DFT results

crystal	symmetry	case	theory	remark	computed electronic band gap [eV]	observed
Hf2N2S	P-3m1	at 6 GPa	OFR2	-	0.95	-
KTaP₂	I-42d, No. 122	-	evGW0@r2SCAN	-	1.50	-
Zn₈SO₇	P3m1, No. 156	-	DFT (r2SCAN)	-	1.19	-
Ni₅SbTe₂	I4/mmm, No. 139	at 4 GPa	hybrid DFT (HSE06)	-	0.00	-
PbZn₂CdSe₂Te₂	Cm, No. 8	-	DFT (r2SCAN)	doubtful: the k-points may have missed a band edge, or a crossing of bands	1.16	-
LuScAs2O8	I-4m2	+4.5% shear strain between [001] and [100]	r2SCAN+SOC	-	4.51	-
Cd₃Hg₂SeTe₄	R3m, No. 160	-	HISS	-	0.81	-
LaRu₂GeP	I4mm, No. 107	-	DFT (PBEsol)	-	0.00	-
ScAlN₂	R3m, No. 160	-	GW (G0W0@PBE)	-	4.09	-
Ga₂AlBP₄	P3m1, No. 156	+1.5% biaxial strain in the (10-10) plane	hybrid DFT (HSE06)	-	1.32	-
S	Cmcm	-	optB88-vdW	-	0.90	S (Fddd): band gap 2.6 eV (300 K)
NiAu4In	P4/mmm	-	OFR2	-	0.00	-
AgGaS₂ (silver gallium sulfide)	C2/m, No. 12	-	DFT (r2SCAN)	-	1.24	AgGaS2 (I-42d): band gap 2.75 eV (298 K)
In3BAl2Sb6	Pmm2	-	DFT (r2SCAN)	doubtful: the gap is so narrow that the bands may be crossed or inverted	0.12	-
Rb2SnBrI3	Immm	on the lattice of Cs2SnBrI3	DFT (PBEsol)	-	0.84	-
HfMo₂O₈ (hafnium molybdate)	P-3m1, No. 164	-1.2% biaxial strain in the (0001) plane	DD-RSH-CAM	-	6.56	-
AlB₃P₄	Cm, No. 8	-	hybrid DFT (HSE06)	-	1.20	-
LiIrSe2	R-3m	+3% biaxial strain in the (11-20) plane, other dimensions held	DFT (r2SCAN)	-	1.01	-
In₃GaP₃As	Amm2, No. 38	+3% biaxial strain in the (001) plane, other dimensions held	GW (G0W0@r2SCAN)	-	0.78	-
Ca₄NBiTe	Cmcm, No. 63	-	DFT (PBEsol)	-	0.56	-
BSe	Fmm2	-	HSE06+D3(BJ)	-	2.73	-
LaIn₂BiTe₄	P2/m, No. 10	+3.6% biaxial strain in the (001) plane	HISS	doubtful: so small a gap may close between the k-points	0.02	-
TaHfWMo	P4mm	-	hybrid DFT (HSE06)	-	0.00	-
CsK₂InCl₆	R3, No. 146	-1% biaxial strain in the (0001) plane	hybrid DFT (HSE06)	-	5.25	-